Na2O6SiTe (R3, #146) / r²SCAN / E_f -1.97 eV/atom